DFT results

| Formula | Symmetry | Functional | Nearest neighbours (Mo–S) [Å] | Nearest neighbours (Rb–S) [Å] |
|---|---|---|---|---|
| Mo9Rb2S11 | R-3c | r²SCAN | 2.39 | 3.08 |